First-principles data

Cs3FeBr5 in I4/mcm, Cl_Br (next to 1 Fe), 1/20 substitution
functional: PBEsol+DMFT
largest paramagnetic-state d-shell local moment at long times: 3.871 μ_B
largest instantaneous d-shell moment m_inst: 3.888 μ_B

YFe6Si6(10-11) surface in P6/mmm, 7.4 Å thick
functional: PBEsol+DMFT
largest paramagnetic-state d-shell local moment at long times: 1.778 μ_B
largest instantaneous d-shell moment m_inst: 2.312 μ_B

Cr3Si in Pm-3n, Pt substituting for Si, 1 in 8
functional: PBEsol+DMFT
largest paramagnetic-state d-shell local moment at long times: 0.180 μ_B
largest instantaneous d-shell moment m_inst: 1.958 μ_B

RuIr3 in P4/mmm, (110) surface, 3.8 Å film
functional: PBEsol+DMFT
largest paramagnetic-state d-shell local moment at long times: 0.347 μ_B
largest instantaneous d-shell moment m_inst: 1.651 μ_B
m*/m_band: 1.107

MnPt4PdAs in P4/mmm
functional: PBEsol+DMFT
largest paramagnetic-state d-shell local moment at long times: 4.103 μ_B
largest instantaneous d-shell moment m_inst: 4.187 μ_B

Ti7V3Si6 in P-62m
functional: PBEsol+DMFT
largest paramagnetic-state d-shell local moment at long times: 0.706 μ_B
largest instantaneous d-shell moment m_inst: 2.026 μ_B

La2RuFeSi4 in Amm2
functional: PBEsol+DMFT
largest paramagnetic-state d-shell local moment at long times: 0.412 μ_B
largest instantaneous d-shell moment m_inst: 1.750 μ_B
m*/m_band: 1.248

CoNiZnGe(110) surface in F-43m, 4.0 Å thick
functional: PBEsol+DMFT
largest paramagnetic-state d-shell local moment at long times: 0.807 μ_B
largest instantaneous d-shell moment m_inst: 1.517 μ_B
m*/m_band: 2.131

MnGaGe in P4/nmm, Pb_Ge, 1/8 substitution
functional: PBEsol+DMFT
largest paramagnetic-state d-shell local moment at long times: 2.078 μ_B
largest instantaneous d-shell moment m_inst: 2.669 μ_B

LaMn2SiN in Cmcm, (100) surface, 7.6 Å film
functional: PBEsol+DMFT
remark: not the ground state
largest paramagnetic-state d-shell local moment at long times: 3.070 μ_B
largest instantaneous d-shell moment m_inst: 3.352 μ_B

Fe5PtPdNi3 in P4mm
functional: PBEsol+DMFT
largest paramagnetic-state d-shell local moment at long times: 2.506 μ_B
largest instantaneous d-shell moment m_inst: 2.754 μ_B

PtS (platinous sulfide) in P42/mmc, Mo_Pt, 25% Mo doping
functional: PBEsol+DMFT
remark: doubtful: the cells may differ in a second way, such as a distortion that only some of them made, so their differences needn't come from the stated change
largest paramagnetic-state d-shell local moment at long times: 1.025 μ_B
largest instantaneous d-shell moment m_inst: 2.014 μ_B

Pt5In, slab cut parallel to the (010) plane, approximately 8 Å thick, {110} in cubic notation, with rhodium replacing the outermost platinum
functional: PBEsol+DMFT
largest paramagnetic-state d-shell local moment at long times: 0.324 μ_B
largest instantaneous d-shell moment m_inst: 1.248 μ_B
m*/m_band: 1.262

NiTa2O6 in P42/mnm, P substituting for Ni, 1 in 4
functional: PBEsol+DMFT
largest paramagnetic-state d-shell local moment at long times: 1.877 μ_B
largest instantaneous d-shell moment m_inst: 1.919 μ_B

ZrMoO5 in C2/c, Cl_O (site 2 of 3), 1/20 substitution
functional: PBEsol+DMFT
largest paramagnetic-state d-shell local moment at long times: 0.842 μ_B
largest instantaneous d-shell moment m_inst: 1.663 μ_B

Rh3CoRu4 in P2/m
functional: PBEsol+DMFT
largest paramagnetic-state d-shell local moment at long times: 0.587 μ_B
largest instantaneous d-shell moment m_inst: 1.632 μ_B
m*/m_band: 1.400

Fe7Al2 in P-3m1
functional: PBEsol+DMFT
largest paramagnetic-state d-shell local moment at long times: 2.212 μ_B
largest instantaneous d-shell moment m_inst: 2.535 μ_B

Mg2NiAl3 in P63/mmc, V_Al^×, 36 atoms per supercell
functional: PBEsol+DMFT
largest paramagnetic-state d-shell local moment at long times: 0.029 μ_B
largest instantaneous d-shell moment m_inst: 0.940 μ_B

BaNiAuP in P4/nmm
functional: PBEsol+DMFT
largest paramagnetic-state d-shell local moment at long times: 0.081 μ_B
largest instantaneous d-shell moment m_inst: 0.992 μ_B
m*/m_band: 1.159

Li2NiCuO4 in P2/m, Pt_Ni, 1/4 substitution
functional: PBEsol+DMFT
largest paramagnetic-state d-shell local moment at long times: 0.544 μ_B
largest instantaneous d-shell moment m_inst: 1.220 μ_B

CsRbMgCrH6 in P3m1
functional: PBEsol+DMFT
largest paramagnetic-state d-shell local moment at long times: 2.225 μ_B
largest instantaneous d-shell moment m_inst: 2.509 μ_B

Ir2Co3NiAl2 in Pmmm
functional: PBEsol+DMFT
largest paramagnetic-state d-shell local moment at long times: 0.643 μ_B
largest instantaneous d-shell moment m_inst: 1.558 μ_B
m*/m_band: 1.751

Fe2CoPtB2 in Fmm2
functional: PBEsol+DMFT
largest paramagnetic-state d-shell local moment at long times: 1.393 μ_B
largest instantaneous d-shell moment m_inst: 2.148 μ_B
m*/m_band: 2.761

RbMnVBr6 in P312
functional: PBEsol+DMFT
largest paramagnetic-state d-shell local moment at long times: 4.857 μ_B
largest instantaneous d-shell moment m_inst: 4.871 μ_B

Sc4Ir2CoNi in C2/m
functional: PBEsol+DMFT
largest paramagnetic-state d-shell local moment at long times: 0.391 μ_B
largest instantaneous d-shell moment m_inst: 1.453 μ_B
m*/m_band: 1.334

Rh3Ni4, (001) film, about 12 Å thick ({100} on the underlying cubic axes)
functional: PBEsol+DMFT
largest paramagnetic-state d-shell local moment at long times: 0.292 μ_B
largest instantaneous d-shell moment m_inst: 1.313 μ_B
m*/m_band: 1.721

TaNbCo4Al2 in P4/mmm
functional: PBEsol+DMFT
largest paramagnetic-state d-shell local moment at long times: 0.518 μ_B
largest instantaneous d-shell moment m_inst: 1.704 μ_B
m*/m_band: 1.942

Co7Al in Fm-3m
functional: PBEsol+DMFT
largest paramagnetic-state d-shell local moment at long times: 0.735 μ_B
largest instantaneous d-shell moment m_inst: 1.651 μ_B

Heusler TiCo2Al
functional: PBEsol+DMFT
largest paramagnetic-state d-shell local moment at long times: 0.354 μ_B
largest instantaneous d-shell moment m_inst: 1.582 μ_B

Ti2VSe6 in C2/m
functional: PBEsol+DMFT
largest paramagnetic-state d-shell local moment at long times: 1.023 μ_B
largest instantaneous d-shell moment m_inst: 2.007 μ_B
m*/m_band: 1.734

MnPtGe(11-20) surface in P-6m2, 10.6 Å thick
functional: PBEsol+DMFT
largest paramagnetic-state d-shell local moment at long times: 3.730 μ_B
largest instantaneous d-shell moment m_inst: 3.852 μ_B

β-MgMoO4 in C2/m, P substituting for Mg (site 2 of 2), 1 in 4
functional: PBEsol+DMFT
largest paramagnetic-state d-shell local moment at long times: 0.428 μ_B
largest instantaneous d-shell moment m_inst: 1.601 μ_B